DFT results

Crystal & Case & Method & Remark & Result \\
\hline
amorphous In-Ga-Zn oxide (In:Ga:Zn = 1:4:1) & O atom (bonded to 1 In, 1 Ga and 1 Zn; to 1 In, 2 Ga and 1 Zn without the defect; 3.81 Å from the defect) at interstitial H (charge -1; as a hydroxyl; nearest metals Ga at 2.5 Å, Ga at 2.6 Å, In at 2.8 Å, Ga at 2.8 Å and Ga at 3.6 Å) & LAK on r²SCAN geometries & such values missed their lab check; a learned potential made the glass; metals trap two of the electrons, and in HSE06 such forms are almost never as stable as charge +1; the sign means little, as η is near 1 & C_Q (e²qQ/h) of ¹⁷O -4.36 MHz \\
amorphous indium gallium zinc oxide with an atomic ratio of In:Ga:Zn = 1:3:6 & O atom (bonded to 1 Ga and 2 Zn; 3.02 Å from the defect) at interstitial H (charge -1; as a hydroxyl; nearest metals Zn at 2.6 Å, Zn at 2.7 Å, Zn at 2.9 Å, Ga at 3.0 Å and In at 3.2 Å) & HSE06 on r²SCAN geometries & such values missed their lab check; a learned potential made the glass; it may ionize in a larger cell; metals trap two of the electrons, and in HSE06 such forms are almost never as stable as charge +1 & C_Q (e²qQ/h) of ¹⁷O 5.12 MHz \\
amorphous ternary oxide containing indium and gallium in a mole ratio of 1 to 1 & O atom (bonded to 2 In and 2 Ga; to 1 In and 2 Ga without the defect; 2.27 Å from the defect) at an O vacancy with one H 3.2 Å away (charge -1; as H on metal; the missing O was bonded to 1 In and 2 Ga; the metals nearest to the vacant site are In at 1.7 Å, Ga at 1.7 Å, Ga at 2.2 Å, Ga at 2.6 Å and Ga at 3.5 Å) & HSE06 on r²SCAN geometries & such values missed their lab check; a learned potential made the glass; metals trap two of the electrons, and in HSE06 such forms are almost never as stable as charge +1; includes a lasting rearrangement of the glass & C_Q (e²qQ/h) of ¹⁷O -2.22 MHz \\
amorphous ternary oxide containing gallium and zinc in a mole ratio of 1 to 2 & O atom (bonded to 1 Ga and 3 Zn at 1.86 to 2.11 Å), defect-free, quenched sample 5 & LAK on r²SCAN geometries & such values missed their lab check; a learned potential made the glass; the sign means little, as η is near 1 & C_Q (e²qQ/h) of ¹⁷O -2.03 MHz \\
amorphous In-Ga-Zn oxide (In:Ga:Zn = 1:1:2) & O atom (bonded to 4 Zn; 2.88 Å from the defect) at interstitial H (charge -1; as a hydroxyl; nearest metals Zn at 2.4 Å, Zn at 2.5 Å, Zn at 2.6 Å, Zn at 2.7 Å and In at 2.8 Å) & HSE06 on r²SCAN geometries & such values missed their lab check; a learned potential made the glass; it may ionize in a larger cell; metals trap two of the electrons, and in HSE06 such forms are almost never as stable as charge +1 & C_Q (e²qQ/h) of ¹⁷O 1.30 MHz \\
amorphous indium gallium zinc oxide with an atomic ratio of In:Ga:Zn = 3:1:1 & O atom (bonded to 3 In and 1 Zn; 3.52 Å from the defect) at interstitial H (charge -1; as a hydroxyl; nearest metals Zn at 2.4 Å, In at 2.6 Å, Ga at 2.6 Å, In at 2.7 Å and In at 2.9 Å) & LAK on r²SCAN geometries & such values missed their lab check; a learned potential made the glass; metals trap two of the electrons, and in HSE06 such forms are almost never as stable as charge +1; includes a lasting rearrangement of the glass & C_Q (e²qQ/h) of ¹⁷O 1.28 MHz \\
amorphous indium gallium zinc oxide with an atomic ratio of In:Ga:Zn = 2:1:1 & O atom (bonded to 2 In and 2 Zn; 3.74 Å from the defect) at an O vacancy holding one H (charge +1; as H on metal; the missing O was bonded to 3 In; nearest metals In at 1.9 Å, In at 2.1 Å, In at 2.3 Å, In at 3.1 Å and Ga at 3.3 Å) & DFT-r2SCAN & such values missed their lab check; a learned potential made the glass & C_Q (e²qQ/h) of ¹⁷O 1.41 MHz; η (EFG) 0.60 \\
amorphous InGaZnO4 & O atom (bonded to 1 In, 1 Ga and 2 Zn; 2.92 Å from the defect) at an O vacancy holding one H (charge -1; as H on metal; the missing O was bonded to 1 In, 2 Ga and 1 Zn; nearest metals Ga at 1.5 Å, Zn at 1.7 Å, In at 2.4 Å, Ga at 2.5 Å and Ga at 2.9 Å) & HSE06 on r²SCAN geometries & such values missed their lab check; a learned potential made the glass; it may ionize in a larger cell; metals trap two of the electrons, and in HSE06 such forms are almost never as stable as charge +1; the sign means little, as η is near 1 & C_Q (e²qQ/h) of ¹⁷O -2.29 MHz \\
amorphous In-Ga-Zn oxide (In:Ga:Zn = 1:2:1) & O atom (bonded to 2 Ga at 1.79 to 1.87 Å), defect-free, quenched sample 5 & LAK on r²SCAN geometries & such values missed their lab check; a learned potential made the glass & C_Q (e²qQ/h) of ¹⁷O -5.02 MHz \\
amorphous indium gallium zinc oxide with an atomic ratio of In:Ga:Zn = 2:3:1 & O atom (bonded to 3 In and 1 Ga; 3.51 Å from the defect) at interstitial H (charge -1; as H on metal; nearest metals Ga at 1.5 Å, Ga at 2.5 Å, Ga at 2.7 Å, In at 2.9 Å and In at 3.2 Å) & LAK on r²SCAN geometries & such values missed their lab check; a learned potential made the glass; usually not the lowest form at this charge & C_Q (e²qQ/h) of ¹⁷O 2.06 MHz \\
amorphous ternary oxide containing indium and zinc in a mole ratio of 1 to 5 & O atom (bonded to 4 Zn at 1.97 to 2.03 Å), defect-free, quenched sample 3 & r²SCAN with semicore states & such values missed their lab check; a learned potential made the glass & C_Q (e²qQ/h) of ¹⁷O -2.24 MHz \\
amorphous ternary oxide containing indium and zinc in a mole ratio of 1 to 3 & O atom (bonded to 2 In and 2 Zn; 2.80 Å from the defect) at an O vacancy with one H 2.1 Å away (charge -1; as H on metal; the missing O was bonded to 2 In and 2 Zn; the metals nearest to the vacant site are Zn at 1.7 Å, In at 2.0 Å, Zn at 2.3 Å, In at 2.6 Å and Zn at 2.6 Å) & LAK on r²SCAN geometries & such values missed their lab check; a learned potential made the glass; it may ionize in a larger cell; metals trap two of the electrons, and in HSE06 such forms are almost never as stable as charge +1 & C_Q (e²qQ/h) of ¹⁷O 3.98 MHz \\